Calculated properties

When solid Bi(C3HF6O)3(py)2 (C3HF6O has SMILES [O-]C(C(F)(F)F)C(F)(F)F) (molecular crystal, space group P32, 3 formula units per primitive cell) is calculated with rev-vdW-DF2, the density is 2.172 g/cm³, the lattice constant a is 13.950 Å, the lattice constant c is 11.819 Å and the lowest optical phonon wavenumber at Γ is 13 cm-1.

We ran DLPNO-CCSD(T)/CBS//B3LYP-D4 plus ωB97M-V/SMD solvation on H3PO4-mediated Si–O bond scission in the SiO2 model cluster SiF3-OSiH3 in water (1 further explicit water, etchant at 1 mol/L, associative path) (remark: this method missed its lab check) and found that its Gibbs energy barrier at 25 °C (largest rise from the reactants or any minimum reached first) is 70.7 kJ/mol and its log10 of the Eyring rate per bond in s⁻¹ (25 °C, 1 mol/L of etchant) is 0.4.

We ran optB88-vdW//rev-vdW-DF2 on NH2* on Ru(0001) bearing 1.9 pre-adsorbed N,N′-dimethylacetamidinate (Me-amd) ligands per nm² (1.59 nm² cell, Me-amd: N,N'-dimethylacetamidinate) (remark: the same calculation in rev-vdW-DF2 missed its lab check on clean surfaces) and found that its formation energy (against NH3(g) and H2(g)) is -0.59 eV.

When a shorted capacitor of tetragonal (P4mm) PbZr0.5Ti0.5O3 (001) between Ir(001) electrodes (16 cation planes thick, ending in (Zr,Ti)O2 below and PbO above, ordered alloy, fcc Ir strained to fit the film, abrupt single-domain model, polarized toward the top interface) is calculated with TASK on r2SCAN+rVV10 geometries (remark: not checked against measurements), the out-of-plane electric field in the film (negative if it opposes the polarization) is 0.6 MV/cm.

When an O atom (bonded to 2 In and 1 Ga at 1.85 to 2.18 Å) in amorphous In-Ga oxide (In:Ga = 1:2) (defect-free, quenched sample 7) is calculated with DFT (r2SCAN) (remark: such values missed their lab check; a learned potential made the glass), the quadrupole coupling C_Q of ¹⁷O is -2.77 MHz and the field-gradient asymmetry η is 0.75.

We ran DD-PBE0 on HSE06 geometries on a F(O)-B(Mg) pair in periclase (MgO) (charge +1, spin 1/2, about Cs symmetry, nucleus: O with 1 B at 1.51 Å and 5 Mg at 2.09 to 2.46 Å, 1.51 Å from the atom with the most spin) and found that its isotropic ¹⁷O hyperfine coupling a is -46.1 MHz, its axial ¹⁷O hyperfine coupling b (A∥ = a + 2b) is -5.59 MHz, its quadrupole coupling eQVzz/h of ¹⁷O is -4.36 MHz and its net spin on the atom (in its Voronoi cell) is 0.037 electrons.

We ran hybrid DFT (HSE06) on Cr on Sn's site in rutile SnO2 in P42/mnm (net spin 2 μB at charge +2 and 1 μB at charge +1) (remark: the spin is unsure; from an extrapolated curve; such values missed their lab check) and found that its relaxation energy (charge +2, from the geometry of charge +1) is 1.15 eV and its Huang Rhys factor (charge +2, from the geometry of charge +1) is 38.

When the (0001) surface of AuSn in P63/mmc (NiAs-type structure, 16.8 Å slab, relaxed in the 1×1 cell, cut between atomic planes 1.40 Å apart, with Sn outermost on one side and Au on the other, on the side cut with Au outermost, for the Au atom 0.85 Å below the outermost atom) is calculated with DFT (r2SCAN) (remark: the clean faces are a reconstruction, which may need heat to form), the outward displacement from the bulk site is -1.41 Å, the lateral displacement from the bulk site is 2.52 Å, the Bader charge is -0.72 e and the shortest Au-Sn distance is 2.657 Å.

When a Ga atom (bonded to 4 O at 1.78 to 1.96 Å; bonded to the added O; 5.4 Å into the amorphous InGaZnO4 from the interface) at interstitial O (charge +1; spin moment 1 μB; 5.5 Å into the amorphous InGaZnO4 from the interface) in a stack of amorphous Al2O3 on an amorphous InGaZnO4 substrate is calculated with HSE06 ΔSCF (remark: atoms' shifts narrowly missed their lab check; one small model of the interface; the mean of any spin-split line; includes a wider rearrangement of the stack), the core-level Ga 2p binding-energy shift (relative to the same atom without the defect) is 0.60 eV.

When the reaction dmap* → CH3N(CH3)CH2C(CH3)O* + H* on Al/Ni-terminated NiAl(110) precovered with 2.4 dmap per nm² (1.64 nm² cell, dmap: 1-dimethylamino-2-propoxide) is calculated with rev-vdW-DF2 (remark: this method missed its lab check on clean surfaces' barriers; the layer rearranges into a higher form than its reference, and a lower one may exist; the layer has a lower arrangement that the search missed), the activation barrier from the adsorbed reactant is 1.00 eV.

When the reaction PHC(CH3)3* → PH* + H* + CH2C(CH3)2(g) (β-hydride elimination; the group's β H atom goes to a surface As atom that is bonded to its site) at two bonded surface atoms (Al-PHC(CH3)3 and As-H) on otherwise clean AlAs(110) (1.36 nm² cell) is calculated with HSE06-D3(BJ)//r2SCAN+rVV10 (remark: not checked against measurements), the reaction energy (to the separated products) is 3.01 eV.

We ran PBEsol on rescaled r2SCAN geometries on a freestanding 1.24 nm thick membrane with (10-10) surface orientation, made of Ta2N in No. 164 (14 atomic layers, both faces Ta-terminated and cut 0.89 Å above the next Ta layer) (remark: functionals differ widely on its moments) and found that its density of states at the Fermi level is 0.790 states/(eV atom).

We ran CCSD(T)//ωB97X-D3(BJ) on the gas-phase dissociative ionization e⁻ + AsMe2(NEtMe) → AsMe(NEtMe) + CH3⁺ + 2 e⁻ (remark: not checked against measurements) and found that its thermochemical threshold energy at 0 K is 12.42 eV.

We ran r2SCAN ΔSCF on r2SCAN+rVV10 geometries on an N atom (bonded to 4 Al of the surface) of reacted NF3 (split into N (on Al) and 3 × F (on Al)) on bare Al(111) (coverage 0.91 per nm²) (remark: not checked against measurements; other products may be lower) and found that its core-level N 1s binding-energy shift (relative to N bonded to 3 F in gaseous NF3, after adding the adsorbate-free surface's work function) is -13.67 eV, its initial-state part of the N 1s shift (relative to N bonded to 3 F in gaseous NF3, after adding the adsorbate-free surface's work function) is -8.66 eV and its final-state (screening) part of the N 1s shift (relative to N bonded to 3 F in gaseous NF3, after adding the adsorbate-free surface's work function) is -5.01 eV.

We ran RPBE//rev-vdW-DF2 on SiH4 adsorbed on a silicon-terminated CoSi2(111) slab precovered with 5.4 cobalt atoms per nm² (1.12 nm² cell) (remark: the same calculation in rev-vdW-DF2 missed its lab check on clean surfaces; an adsorbed state may be short-lived; it may split as it lands; it binds differently on the clean surface) and found that its change in adsorption energy from the clean surface (positive if weaker) is -1.23 eV.

We ran ωB97M-V/SMD//B3LYP-D4 on the third transition state in the aqueous cleavage of the Ge-O bond of Ge(OH)3-OGe(OH)3 (a cluster model of GeO2) by HF2⁻ (4 further explicit waters, etchant at 1 mol/L, associative path; at this point: Ge-O breaks) and found that its Ge-O Wiberg bond order (bond to the leaving group) is 0.13, its intrinsic atomic orbital charge on the central Ge is 1.81 e and its intrinsic atomic orbital charge on the leaving O is -0.85 e.